Simulation summary

At the r2SCAN+rVV10 level, Cu2Ga2Te3Se (C2) shows a density of 5.92 g/cm³, an energy above competing phases of 12 meV/atom and a cohesive energy of 3.42 eV/atom. According to DFT-r2SCAN, tetragonal As4CaCu6 (I4/mmm, no. 139) has a density of 6.70 g/cm³, an energy above competing phases of 17 meV/atom, a cohesive energy of 3.61 eV/atom and a states at Fermi level of 0.30 per eV per atom. At the DFT-r2SCAN level, hexagonal Cu2LaMg (P63/mmc, no. 194) shows a density of 5.78 g/cm³, an energy above competing phases of 29 meV/atom, a cohesive energy of 3.51 eV/atom and a states at Fermi level of 0.74 per eV per atom. According to r2SCAN+U, orthorhombic LiO10V4 (Pmn21, no. 31) has a density of 3.35 g/cm³ and an energy above competing phases of 23 meV/atom. According to DFT-r2SCAN, rhombohedral AlPSi (R3m, no. 160) has a density of 2.32 g/cm³, an energy above competing phases of 61 meV/atom and a cohesive energy of 4.32 eV/atom. At the DFT-r2SCAN level, hexagonal BN (boron nitride) (P63/mmc, no. 194) shows a density of 2.21 g/cm³, an energy above competing phases of -1220 meV/atom and a cohesive energy of 6.87 eV/atom. Experiment gives BN (P63/mmc) a density of 2.27 g/cm³ (h-BN) and a cohesive energy of 6.6 eV per atom (hexagonal). At the DFT-r2SCAN level, rhombohedral Li2Mg3Si2 (R3m, no. 160) shows a density of 1.86 g/cm³, an energy above competing phases of 11 meV/atom and a cohesive energy of 2.75 eV/atom. At the DFT-r2SCAN level, tetragonal Al3Fe4Mn (P4/mmm, no. 123) shows a density of 5.82 g/cm³, an energy above competing phases of 107 meV/atom, a cohesive energy of 4.23 eV/atom and a states at Fermi level of 0.46 per eV per atom. According to DFT-r2SCAN, rhombohedral Al3FeY2 (R-3m, no. 166) has a density of 4.48 g/cm³, an energy above competing phases of 25 meV/atom, a cohesive energy of 4.37 eV/atom and a states at Fermi level of 0.77 per eV per atom. According to DFT-r2SCAN, rhombohedral Al2O7Sb2Sr (R-3, no. 148) has a density of 4.28 g/cm³, an energy above competing phases of 18 meV/atom and a cohesive energy of 5.37 eV/atom. According to DFT-r2SCAN, triclinic Ba3O6Sb2 (P-1, no. 2) has a density of 5.57 g/cm³, an energy above competing phases of -35 meV/atom and a cohesive energy of 4.97 eV/atom. At the DFT-r2SCAN level, τ-Al3B6Co20 shows a density of 7.83 g/cm³, an energy above competing phases of 34 meV/atom, a cohesive energy of 5.11 eV/atom and a states at Fermi level of 0.86 per eV per atom.